First-principles data

Crystal; Symmetry; Method; Result
V2HfC2; R-3m; PET-OMAD-S (machine-learned potential); bulk modulus K 215 GPa
Ni2Pt2Fe; C2/m; HSE06 hybrid DFT; "D(E) averaged from about 0.4 eV below to about 0.4 eV above EF 0.410 states/eV per atom; spin polarization near the Fermi level -16.28 %; largest local spin magnetic moment μ_spin 3.378 μ_B"